With DFT (PBEsol), we obtain for SeZn (+1.5% axial strain in the [001] direction) a lowest Γ-point phonon frequency excluding acoustic modes (imaginary reported as negative) of 206.9 cm-1.

With r2SCAN meta-GGA, we obtain for InS6Y3 (space group R3) a lowest Γ-point phonon frequency excluding acoustic modes (imaginary reported as negative) of 82.00 cm-1, an average electronic part of the relative permittivity of 6.083, a directionally averaged long-wavelength refractive index of 2.466 and a Δn (n_e − n_o) of -0.023.

Calculations on B2BaIr3 (space group P6/mmm) with HSE06 hybrid DFT yield a lowest Γ-point phonon frequency excluding acoustic modes (imaginary reported as negative) of 96.79 cm-1.

Calculations on Mn3Si (space group Fm-3m) (-3.6% uniaxial strain along [001], other dimensions held) with DFT (PBEsol) yield a lowest Γ-point phonon frequency excluding acoustic modes (imaginary reported as negative) of 235.5 cm-1.

With DFT (PBEsol), we obtain for kesterite Cu2GeS4Zn a lowest Γ-point phonon frequency excluding acoustic modes (imaginary reported as negative) of 80.51 cm-1, a directionally averaged lattice thermal conductivity κ_L at 300 K of 11.29 W/(m·K), a lattice thermal conductivity perpendicular to the c axis at 300 K of 11.28 W/(m·K), a c-axis κ_lat at 300 K of 11.30 W/(m·K) and an isotropic average of the lattice thermal conductivity tensor at 300 K in the absence of isotopic disorder of 11.47 W/(m·K).

With DFT (PBEsol), we obtain for Sr4Te3 (space group R-3m) a lowest Γ-point phonon frequency excluding acoustic modes (imaginary reported as negative) of 38.36 cm-1.

Calculations on Cl6KLiPd (space group P312) (under biaxial strain of -2.4% in the (11-20) plane) with r2SCAN meta-GGA yield a lowest Γ-point phonon frequency excluding acoustic modes (imaginary reported as negative) of 43.88 cm-1, an average electronic part of the relative permittivity of 3.391 and a directionally averaged long-wavelength refractive index of 1.842.

With PET-OMat-S+D3(BJ) (machine-learned potential), we obtain for ordered Zn0.25Hg0.75S0.75Te0.25 (space group Pmn21) a lowest Γ-point phonon frequency excluding acoustic modes (imaginary reported as negative) of 14.92 cm-1.

With r2SCAN meta-GGA, we obtain for fluorite-type LuH2 (space group Fm-3m) (+4.5% shear strain between [001] and [110]) a lowest Γ-point phonon frequency excluding acoustic modes (imaginary reported as negative) of 926.4 cm-1, an electron-phonon coupling constant λ of 0.331 and a 300 K electron mean free path of 10.03 nm.

Calculations on SrAlO3 (space group Pm-3m) (+3% shear strain between [110] and [001]) with HSE06 hybrid DFT yield a lowest Γ-point phonon frequency excluding acoustic modes (imaginary reported as negative) of 190.1 cm-1.

Calculations on CuMg (space group P4/mmm) (cell parameters taken from MgNi) with DFT-LDA yield a lowest Γ-point phonon frequency excluding acoustic modes (imaginary reported as negative) of 286.1 cm-1.

With r2SCAN meta-GGA, we obtain for AlMoV4 (space group P4/mmm) (under 6 GPa) a lowest Γ-point phonon frequency excluding acoustic modes (imaginary reported as negative) of 102.5 cm-1.

Calculations on Fe2O5Sr3 (space group Immm) (under 4 GPa) with DFT (PBEsol) (remark: doubtful) yield a lowest Γ-point phonon frequency excluding acoustic modes (imaginary reported as negative) of 95.65 cm-1.

Calculations on BeCl3Rb (space group Cmc21) with DFT (PBEsol) yield a lowest Γ-point phonon frequency excluding acoustic modes (imaginary reported as negative) of 33.42 cm-1, an average electronic part of the relative permittivity of 2.557 and a directionally averaged long-wavelength refractive index of 1.599.

With DFT (PBEsol), we obtain for FO4Rb3Se (space group P-43m) a lowest Γ-point phonon frequency excluding acoustic modes (imaginary reported as negative) of 39.50 cm-1, an average electronic part of the relative permittivity of 2.372, a directionally averaged long-wavelength refractive index of 1.540 and a Δn (n_e − n_o) of 0.000.

Calculations on Ga3SiSr (space group I4mm) with PET-MAD-S 1.6 (machine-learned potential) yield a lowest Γ-point phonon frequency excluding acoustic modes (imaginary reported as negative) of 85.13 cm-1.

Calculations on B4AlPSb4 (space group R3m) with PET-MAD-S 1.6 (machine-learned potential) yield a lowest Γ-point phonon frequency excluding acoustic modes (imaginary reported as negative) of 45.30 cm-1.

With Stillinger-Weber (force field), we obtain for ordered Cd0.75Zn0.25S0.25Te0.75 (space group P3m1) a lowest Γ-point phonon frequency excluding acoustic modes (imaginary reported as negative) of 37.90 cm-1.

With DFT (PBEsol), we obtain for Na2PtS2 (space group Cmc21) a lowest Γ-point phonon frequency excluding acoustic modes (imaginary reported as negative) of 26.80 cm-1, an average electronic part of the relative permittivity of 6.486 and a directionally averaged long-wavelength refractive index of 2.547.

Calculations on ZrAgPdAu (space group Pmmm) with DFT (PBEsol) yield a lowest Γ-point phonon frequency excluding acoustic modes (imaginary reported as negative) of -55.14 cm-1.

Calculations on GePtV (space group P21/m) (under biaxial strain of +1.5% in the (100) plane) with DFT (PBEsol) yield a lowest Γ-point phonon frequency excluding acoustic modes (imaginary reported as negative) of 93.14 cm-1.

With GFN1-xTB (tight binding), we obtain for CGe7 (space group Pmm2) a lowest Γ-point phonon frequency excluding acoustic modes (imaginary reported as negative) of -52.84 cm-1.

Calculations on ordered Ga0.5Al2.5N2P (space group P3m1) (under 1.5 GPa) with r2SCAN meta-GGA yield a lowest Γ-point phonon frequency excluding acoustic modes (imaginary reported as negative) of 67.89 cm-1.

With DFT (PBEsol), we obtain for CCa2Ge2Os2 (space group C2/m) a lowest Γ-point phonon frequency excluding acoustic modes (imaginary reported as negative) of 104.3 cm-1.